compound; symmetry; case; functional; remark; result
HfZrHgIn; I4/mmm; at 15 GPa; PBEsol; without LO-TO splitting; maximum zone-center phonon frequency (no LO-TO splitting) 238 cm^-1
Ti2Ge3C5; P3m1; -; r2SCAN-L; -; average volume per atom 12.5 A^3/atom
LaPtNi; #74; -; PET-OMat-S (machine-learned potential); -; heat of formation -0.74 eV per atom
Ga3Al2AsSb4; #44; -; HSE06; -; calculated E_g (direct) 0.974 eV